DFT results

At the LDA level, A15 Ti₃Pt (+1.5% uniaxial strain along [111]) shows an electronic density of states near the Fermi level (within about 0.2 eV) of 1.259 states/eV per atom.
At the PBEsol level, ordered Sn₀.₅Si₀.₅O₂ in I4₁md shows an electron effective mass m* of 0.28 mₑ.
At the PET-MAD-S 1.6 (machine-learned potential) level, Y2ScInN4 in Pmmm shows a lowest ω_opt(Γ) (< 0 if imaginary) of 83.46 cm-1.
At the PBE+D3(BJ) level, ordered In₀.₂₅Ga₀.₇₅Se in P3m1 (-1% biaxial strain in the (0001) plane) shows a hole eff. mass (directional harmonic avg.) of 0.213 mₑ, an E_strained − E_unstrained of 1.750 meV atom⁻¹ and a mean biaxial stress (tension positive) of -1.047 GPa.
According to PET-MAD-S 1.6 (machine-learned potential), Pb3ZrTi2O9 in Cm has a volume of 13 Å³/atom.
At the LDA level, antiperovskite ZnCNi₃ shows an electronic density of states near the Fermi level (within about 0.2 eV) of 0.807 states/eV per atom.
At the PBEsol level, V₃MoO₆ in R3 shows a largest atomic spin magnetic moment of 1.224 μ_B.
According to LDA, BaPbTiSnO₆ in F-43m (+1.2% uniaxial strain along [001]) has an E_strained − E_unstrained of 1.314 meV atom⁻¹ and a σ_uniaxial (tensile > 0) of 2.945 GPa.
At the PBE level, a two-dimensional (2D) nanosheet of W₂MoS₆ (+0.8% uniaxial strain in its plane, at right angles to a shortest lattice vector) shows an E_strained − E_unstrained of 0.796 meV atom⁻¹ and a uniaxial stress as force per unit width (positive for tension) of 1.084 N/m.
According to PBEsol, Pt2VPdGe2Si2 in Pm has a ρ of 10.28 g/cm^3, an average nearest-neighbor distance ⟨dNN⟩ of 2.464 Å, a lattice parameter along the a axis of 5.623 Å, a unit-cell edge length b of 3.421 Å, a c-axis lattice parameter of 6.287 Å and a β (conventional cell) of 90.31 degrees.
According to PET-OMat-S (machine-learned potential), HfZr₂TiSi₄ in Pm (remark: without LO-TO splitting) has a highest optical phonon frequency at Γ of 401 cm-1.
At the PBE+D3(BJ) level, AlB₇P₈ in Pmm2 shows a computed band gap Eg of 0.0 eV.
At the BLYP level, Cu₃Fe in Fm-3m shows an electronic density of states near the Fermi level (within about 0.2 eV) of 0.562 states/eV per atom, a mean magnitude of the group velocity on the Fermi surface of 4.418 10⁵ m/s, a spin polarization P close to the Fermi level of -47.11 % and a largest atomic spin magnetic moment of 2.791 μ_B.
According to PBE, CsCl-type indium bismuthide (remark: doubtful: it includes the strain energy of another functional's geometry) has a ΔE relative to Immm of 35.26 meV atom⁻¹.
At the LDA level, Ge4SSeTe2 in Pm (+2.25% shear strain between [100] and [010]) shows a computed direct band gap of 0.468 eV.
At the MS2 level, ZrTi₂N₃ in Cmmm (remark: doubtful: it includes the strain energy of another functional's geometry) shows a formation energy from the elements of -1.8 eV/atom.
According to GLLB-SC, ScAl5N6 in R3 has an electron effective mass m* of 0.34 mₑ.
At the PBE level, CdZnC₄N₄S₄ in I-4 (+2.4% uniaxial strain along [001], other dimensions held) shows a computed direct band gap of 3.963 eV.
According to PET-OMAD-S+D3(BJ) (machine-learned potential), zinc thiogallate (ZnGa₂S₄) in R-3m has a volume of 19 Å³/atom.
At the HSE06 level, Sc3InGa2N6 in C2 (on the lattice of Sc3InAl2N6) shows a computed direct band gap of 2.925 eV.
According to SCAN, fluorite-type Al₂Cu (-1.5% biaxial strain in the (001) plane) has a computed band gap Eg of 0.0 eV. In the lab, unstrained Al2Cu (Al2Cu type, I4/mcm) shows a band gap of 0 eV (a metal, no gap).
According to PBEsol, Ba₂ZrSnO₆ in P4/mmm (-3% uniaxial strain along [001]) has a volume of 14 Å³/atom.
According to SCAN, Sr₂SnRuO₆ in I4/m (remark: doubtful: it includes the strain energy of another functional's geometry) has a formation energy from the elements of -2.2 eV/atom.
According to MACE-MPA-0 (machine-learned potential), Ba2ZrPbO6 in I4/m (+1.6% biaxial strain in the (001) plane) has an E_strained − E_unstrained of 5.478 meV atom⁻¹ and a mean biaxial stress (tension positive) of 3.400 GPa.